DFT results

LaZnAsN [R3m], (11-20) surface, 5.9 Å film / PBEsol / work function 4.00 eV
tetragonal V5GaAl2 [I4/mmm], (100) facet, 9.1 Å thick film / PBEsol / work function 4.52 eV
rhombohedral TaW2Mo2 [R-3m], (10-11) facet, 11.2 Å thick film / PBEsol / work function 3.91 eV
Ag4CuIn [P4/mmm], (110) surface, 6.3 Å film / r2SCAN+D3(BJ) / work function 4.37 eV
tetragonal Pt3Cu4 [I4/mmm], (001) facet, 12.1 Å thick film / r²SCAN / work function 5.68 eV
orthorhombic Y3Rh [Pnma], (100) facet, 7.1 Å thick film / r²SCAN / work function 3.06 eV
TiNbMoZn [P4mm], (110) surface, 4.6 Å film / r²SCAN / work function 4.44 eV
trigonal Pd2CuAl3 [P-3m1], (11-20) facet, 8.5 Å thick film / OFR2 / work function 4.68 eV
tetragonal La2YNi2B2N3 [I4/mmm], (100) facet, 7.3 Å thick film / PBEsol / work function 2.87 eV
monoclinic AgSbSe3 [C2/m], (100) facet, 20.4 Å thick film / r²SCAN / work function 5.39 eV
AuBi2As, slab cut parallel to the (11-20) plane, approximately 10 Å thick, indexed in the ordered unit cell, with Ag on the outermost Au sites / v2-sregTM / work function 4.22 eV
Hf2TaS4Se2 [C2/m], sheet, 2 layers / LDA / work function 5.45 eV
LaPdCuSn2 [P21/m], (010) surface, 11.1 Å film / r²SCAN / work function 4.02 eV
orthorhombic NbPt [Pmma], (100) facet, 4.6 Å thick film / HSE06 / work function 4.55 eV
Ta3CSe3, neutral Se-on-C antisite defect in a sheet, 28-atom host supercell / PBEsol / work function 4.87 eV
tetragonal Hf2TiNi [P4/mmm], (110) facet, 6.6 Å thick film / SG4 / work function 3.85 eV